First-principles data

When the (010) surface of Ti6N5 (C2/m) is calculated with r2SCAN, the surface energy is 1.61 J/m².